DFT results

## Sc4TiCd5 (space group P4/mmm), under biaxial strain of +0.5% in the (110) plane
r2SCAN results
computed bandgap energy: 0.00 eV

## B5AlN4P2 (space group R3), (0001) biaxial strain, ε_∥ = +1%, ε_⊥ = 0
PBE0 results
computed bandgap energy: 4.10 eV

## Ir4CoAl5 (space group P4/mmm), under biaxial strain of -1.2% in the (001) plane
PBEsol results
computed bandgap energy: 0.00 eV

## YLuC3N6 (space group Cm)
DD-PBE0 results
computed bandgap energy: 4.05 eV

## PbBi2O6 (space group P-31m)
r²SCAN0 results
computed bandgap energy: 2.34 eV
experiment: optical gap 1.92 eV (PbSb2O6 type, diffuse reflectance)

## Mn2ZnC (space group R-3m)
PBEsol+SOC results
computed bandgap energy: 0.00 eV

## La3Ni4Ga2 (space group C2/m), under biaxial strain of -0.8% in the (100) plane
rMS-RPBEl results
computed bandgap energy: 0.00 eV

## CdZr3O (space group Cmcm)
AM05 results
computed bandgap energy: 0.00 eV